Mo substituting for Ta in Ta3CN2 in R32 (1 in 12) was studied in LDA (remark: doubtful: it includes the strain energy of another functional's geometry), where its substitution energy equals 0.49 eV.

Within WC, the point defect C_N (3-fold site) in ordered YNbN2Se0.5S0.5 in #187 (25% C-doped) (remark: doubtful) is found to have a net spin moment of the cell of 0.344 μB and a largest spin moment on one atom of 0.129 μB.

The (100) surface of KNaSe in Pnma (8.1 Å film) was studied in r²SCAN (remark: doubtful: it includes the strain energy of another functional's geometry), where its surface energy equals 0.48 J/m².

Within PBEsol, the point defect Ga_Ge (site 3 of 12) in Ge6Si in #8 (4.17% Ga-doped) is found to have a lattice constant a of 13.26 Å, a lattice constant b of 3.981 Å, a lattice constant c of 12.01 Å, a mean distance from the doped site to its 4 nearest neighbours of 2.428 Å and a change in volume per atom of 0.121 %.